Calculated properties

HSE run on PtF4 [I41md], +0.75% uniaxial strain along [110] finished: calculated direct band gap = 3.390 eV
HSE run on ordered K2LiAl0.5Ga0.5P2 [I222], at 8 GPa finished: calculated direct band gap = 2.805 eV, hole conductivity effective mass (directional harmonic mean) = 0.861 mₑ
r²SCAN run on LuSc3In2F14 [Imm2] finished: calculated direct band gap = 4.212 eV
PBE0 run on ringwoodite (Mg2SiO4) finished: calculated direct band gap = 7.669 eV [experiment: Mg2SiO4 (forsterite, Pnma): optical gap = 7.5 eV (single crystal, onset of absorption, possibly excitonic, band gap may be higher, optical transmission)]
r2SCAN+rVV10 run on HfZrSnS6 [R-3] finished: calculated direct band gap = 1.291 eV
HSE run on CsAgCdSe2 [I-4m2] finished: calculated direct band gap = 1.736 eV, median optical transition energy E_med = 6.209 eV
HSE run on ordered Sn0.25Ge0.25Si0.5O2 [Pm] finished: calculated direct band gap = 4.332 eV, hole conductivity effective mass (directional harmonic mean) = 1.366 mₑ
GGA-PBEsol run on RbKNaAs [P63mc] finished: calculated direct band gap = 0.158 eV
HSE06+D3(BJ) run on ScPS4 [P-1], -2.25% biaxial strain in the (001) plane, other dimensions held finished: calculated direct band gap = 2.853 eV
TM run on MgB2GeO6 [R-3], +4.5% shear strain between [1-100] and [0001] finished: calculated direct band gap = 4.725 eV
HSE06+D3 run on C8H20Cu2I2N4S4 [P-1], -0.75% biaxial strain in the (010) plane finished: calculated direct band gap = 3.309 eV
DD-r2SCANH run on ordered CuIn0.5Ga0.5O2 [P-6m2] finished: calculated direct band gap = 3.387 eV
HSE12s run on C10H10Cl2CdN6O2 [P-1], at 3 GPa finished: calculated direct band gap = 3.689 eV
HSE run on SnCdSSe [P2/m], on the lattice of SnGeSSe finished: calculated direct band gap = 0.598 eV
HSE run on CdBe4S3Te2 [Imm2], +2.25% shear strain between [001] and [100] finished: calculated direct band gap = 2.101 eV, energy relative to the unstrained structure = 1.522 meV/atom, shearing stress = 1.121 GPa
RS-DDH run on C24H16F4I2N2 [P-1], +1.2% uniaxial strain along [010] finished: calculated direct band gap = 5.360 eV